DFT results

Within our DFT code (r2SCAN, Freysoldt), complex of a 4-fold coordinated vacancy with neighboring Zr and Mg atoms in polar HfO₂ under Δμ(O) = −2 eV conditions is found to have a trap depth of the first electron of 1.62 eV, a defect relaxation energy for the first captured electron of 1.07 eV, an effective correlation energy U_eff of 0.475 eV and a binding energy Eb of 1.46 eV.
Within our DFT code (r2SCAN, Freysoldt), vacant triply coordinated oxygen site next to one Nb and one La atom in ZrO₂ with Δμ(O) set to −1 eV is found to have a trap depth of the first electron of 1.40 eV, an effective correlation energy U_eff of 0.311 eV and a binding energy Eb of 1.23 eV.
Y₂O₃ with a vacant four-coordinated site next to hafnium and aluminum under Δμ(O) = −2 eV conditions was studied in VASP (PBEsol, Makov-Payne), where its trap depth of the first electron equals 1.82 eV, its defect relaxation energy for the first captured electron equals 0.893 eV, its optical ionisation energy of the first captured electron equals 2.71 eV and its effective correlation energy U_eff equals 0.625 eV.